Simulation summary

Task: estimate the HSE06+BSE result for a (11-20)-oriented surface of LiAuH2 [R-3m] (4.7 Å thick layer).
Answer: exciton binding energy (lowest direct state) 1.095 eV and optical gap (lowest bright exciton) 1.762 eV

Task: estimate the r2SCAN+SOC result for a (10-10)-oriented surface of Ta2RuAl3 [P63/mmc] (4.4 Å thick layer) (remark: doubtful: it includes the strain energy of another functional's geometry).
Answer: surface energy σ 2.14 J/m2

Q: What does WC give for a (111)-oriented surface of Rb2MnI6 [Fm-3m] (19.2 Å thick layer)?
A: The calculated band gap is 0.00 eV.

Task: estimate the hybrid DFT (HSE06) result for a (110)-oriented surface of HfAuCuIn [F-43m] (9.2 Å thick layer) (remark: doubtful: it includes the strain energy of another functional's geometry).
Answer: surface energy σ 1.32 J/m2

Q: What does r2SCAN+rVV10 give for RhPoBr [C2/m]?
A: The conduction-band effective mass is 0.34 mₑ.

Task: estimate the r2SCAN+D3(BJ) result for a neutral missing Al atom (site 3 of 4) in GaAlTeSe [P3m1] (periodic cell with 48 atoms).
Answer: mean outward NN displacement Δr around the defect -0.671 angstrom and largest host-atom relaxation distance 1.236 angstrom

Q: What does DFT (PBEsol) give for Ta3Mo2Rh [Cmmm]?
A: The volume is 16.1 Å³/atom.

Q: What does DFT (r2SCAN) give for a (010)-oriented surface of InGaPSb [Cm] (10.6 Å thick layer)?
A: The calculated band gap is 1.03 eV.

Task: estimate the HSE03 result for a (001)-oriented surface of SrSeO4 [I41/a] (9.1 Å thick layer).
Answer: ionization potential 8.29 eV

Q: What does optB88-vdW give for the (100) surface of Tl2HgSnTe4 [I-42m] (16.8 Å film)?
A: The ionization potential is 5.30 eV.

Q: What does DFT (PBEsol) give for a neutral missing In atom (next to 4 As) in In3Ga2As3Sb2 [I-4m2] (30-atom simulation cell, with respect to the elemental phases)?
A: The defect formation energy is 2.90 eV.

Task: estimate the DFT (PBEsol) result for Ta2Ni2GeSi [Pmc21] (remark: without LO-TO splitting).
Answer: highest phonon wavenumber at q = 0 (without LO–TO splitting) 425 cm-1

Task: estimate the r2SCAN+D3(BJ)-ATM result for a (110)-oriented surface of Ga2NP [Pmc21] (9.1 Å thick layer).
Answer: surface energy σ 0.91 J/m2

Task: estimate the EAM (force field) result for Fe2Co2Al [R-3m] (remark: without LO-TO splitting).
Answer: highest phonon wavenumber at q = 0 (without LO–TO splitting) 346 cm-1

Q: What does DFT (r2SCAN) give for neutral Pt on the La site (next to 2 Pt, 1 S and 3 Se) in La6PtSe3S2 [P-1] (periodic cell with 36 atoms)?
A: The mean outward NN displacement Δr around the defect is 0.074 angstrom and the largest host-atom relaxation distance is 0.210 angstrom.

Q: What does DFT (LDA) give for V2W4CN5 [P3m1]?
A: The electronic DOS in a window of about ±0.4 eV centered on the Fermi energy is 0.367 states/eV per atom.

Q: What does DFT (PBEsol) give for PdPtSi2 [Pmn21]?
A: The electronic DOS in a window of about ±0.4 eV centered on the Fermi energy is 0.262 states/eV per atom, the modulus of rigidity (Hill average) is 75.36 GPa, the isotropic Young's modulus in the Voigt–Reuss–Hill (VRH) scheme is 198.9 GPa, the maximum phonon frequency at Γ (simulation cell) is 402.0 cm-1, the ΔH_mix relative to PtSi (Pnma) and PdSi (Pnma) is -10.41 meV per atom and the Poisson's ratio from the Hill-averaged bulk and shear moduli is 0.320.

Task: estimate the PET-MAD-S 1.6 (machine-learned potential) result for a substitutional P impurity at the S site in HfTaS2Se2 [C2/m] (site fraction 1/12) (remark: doubtful: it includes the strain energy of another functional's geometry).
Answer: substitutional energy 1.44 eV

Q: What does DFT (PBEsol) give for a (111) film of K2VBr6 (about 12 Å thick (on the ordered crystal's own axes))?
A: The electronic DOS in a window of about ±0.2 eV centered on the Fermi energy is 0.714 states/eV per atom, the spin polarisation of the electronic states near the Fermi level is 100 % and the largest local magnetic moment (spin contribution) is 1.052 μB.

Task: estimate the optPBE-vdW result for neutral Se on the Pt site in TaPtSe2Te2 [P-3m1] (periodic cell with 24 atoms).
Answer: electronic DOS in a window of about ±0.4 eV centered on the Fermi energy 0.392 states/eV per atom

Task: estimate the DFT (PBEsol) result for a substitutional Ga impurity at the Zr site in ZrGeO4 [I41/a] (site fraction 1/8) (remark: doubtful: the moment doesn't fit the electron count, so bands are partly filled on this k-mesh).
Answer: calculated widest DOS gap near the Fermi level EF 3.536 eV and calculated HOMO-LUMO gap 0.000 eV

Task: estimate the DFT (PBEsol) result for a (11-20)-oriented surface of Ti3CrN4 [R-3m] (7.4 Å thick layer) (remark: doubtful).
Answer: electronic DOS in a window of about ±0.2 eV centered on the Fermi energy 0.462 states/eV per atom and spin polarisation of the electronic states near the Fermi level -2.54 %

Q: What does DFT (r2SCAN) give for a (10-10)-oriented slab of CaHgSn (approximately 8 Å thick, with Au on the outermost Hg sites) (remark: doubtful)?
A: The workfunction is 4.48 eV.

Q: What does optPBE-vdW give for a substitutional Nb impurity at the Hf site in Hf2TiTaN [P4/mmm] (site fraction 1/12)?
A: The electronic DOS in a window of about ±0.4 eV centered on the Fermi energy is 0.758 states/eV per atom.

Task: estimate the MS-B86bl result for La3CeCu2O8 [Amm2].
Answer: magnetization M 0.01 μ_B/atom

Task: estimate the BEEF-vdW result for CuCd2GaTe4 [I-42m].
Answer: calculated widest DOS gap near the Fermi level EF 0.409 eV and calculated HOMO-LUMO gap 0.409 eV

Task: estimate the optPBE-vdW result for a (001)-oriented surface of TiTa2W4 [C2/m] (14.2 Å thick layer) (remark: doubtful: it includes the strain energy of another functional's geometry).
Answer: surface energy σ 3.42 J/m2

Task: estimate the hybrid DFT (HSE06) result for a (100)-oriented surface of CaMnF6 [C2/m] (11.7 Å thick layer).
Answer: magnetization M 0.38 μ_B/atom

Task: estimate the hybrid DFT (HSE06) result for neutral Li at an interstitial site in SrPdPO5 [C2/c] (32-atom simulation cell, with respect to the elemental phases) (remark: doubtful: it includes the strain energy of another functional's geometry).
Answer: defect formation energy -3.25 eV

Q: What does SevenNet-l3i5 (machine-learned potential) give for Ca2LaYIr2Zn2 [C2]?
A: The modulus of rigidity (Hill average) is 20.33 GPa, the isotropic Young's modulus in the Voigt–Reuss–Hill (VRH) scheme is 54.99 GPa, the maximum phonon frequency at Γ (simulation cell) is 194.6 cm-1, the ΔH_mix relative to CaLaIrZn (Amm2) and CaYIrZn (Amm2) is 0.284 meV per atom, the Poisson's ratio from the Hill-averaged bulk and shear moduli is 0.352 and the polycrystalline longitudinal sound velocity is 3.554 km s⁻¹.

Task: estimate the HISS result for Ag substituting for Ni (6-fold site) in La3Ni7Cu2 [C2/m] (1 in 21).
Answer: electronic DOS in a window of about ±0.4 eV centered on the Fermi energy 0.405 states/eV per atom

Task: estimate the r2SCAN+SOC result for a neutral missing La atom in cubic Laves phase LaAl2 (periodic cell with 24 atoms).
Answer: electronic DOS in a window of about ±0.4 eV centered on the Fermi energy 0.514 states/eV per atom